DFT results

Formula, Symmetry, System, Method, Result
ZrTiN2, P4/mmm, -, PBE, DOS near EF (about ±0.2 eV) 0.422 states/eV per atom; average band velocity magnitude at EF 7.255 10⁵ m/s
WTi3C4, "R-3m, #166", "+1.6% (10-10) biaxial strain, out-of-plane dimension fixed", PBEsol, DOS near EF (about ±0.2 eV) 0.275 states/eV per atom; strain energy 10.90 meV atom⁻¹; mean in-plane stress σ∥ (positive = tensile) 10.75 GPa